Calculated properties

PBE run on Fe2CoPd (space group P4/mmm) (remark: without LO-TO splitting) finished: highest-frequency Γ mode without LO–TO splitting = 247 cm⁻¹
PET-MAD-S 1.6 (machine-learned potential) run on Y2ClF (space group R3m, rhombohedral) (remark: without LO-TO splitting) finished: highest-frequency Γ mode without LO–TO splitting = 267 cm⁻¹
PBEsol run on SnAl3Y2Si (space group Cm, monoclinic) (remark: without LO-TO splitting) finished: highest-frequency Γ mode without LO–TO splitting = 328 cm⁻¹
MACE-MPA-0 (machine-learned potential) run on ScBS3 (space group I-4m2) (remark: without LO-TO splitting) finished: highest-frequency Γ mode without LO–TO splitting = 579 cm⁻¹
PET-OMat-S (machine-learned potential) run on ordered Ga0.8Al0.2As (space group R3m, rhombohedral) (remark: without LO-TO splitting) finished: highest-frequency Γ mode without LO–TO splitting = 357 cm⁻¹
MACE-MPA-0 (machine-learned potential) run on PtCo2Fe (space group Pmmm, orthorhombic) (remark: without LO-TO splitting) finished: highest-frequency Γ mode without LO–TO splitting = 204 cm⁻¹
PBE run on Ta6CN5 (space group Amm2, orthorhombic) (remark: without LO-TO splitting) finished: highest-frequency Γ mode without LO–TO splitting = 752 cm⁻¹
PET-MAD-S 1.6 (machine-learned potential) run on CuGaSSe (space group P3m1) (remark: without LO-TO splitting) finished: highest-frequency Γ mode without LO–TO splitting = 312 cm⁻¹